When NaPtO6I (P312) is calculated with DFT-HSE06, the computed band gap is 3.8 eV. When Mg2RuIn (Imm2) is calculated with DFT-PBEsol, the phonon-limited resistivity at 300 K is 43 μΩ cm. We ran DFT-r2SCAN on CaGe2Se4Sr (P2/m) (biaxially strained by -2.4% in the (001) plane) and found that its longest distance from Ca to its first shell of neighbours is 2.968 Å and its strain normal to the (001) plane is 2.006 %. When NbPd2 (Immm) is calculated with DFT-PBEsol, the volume is 15 Å³ per atom.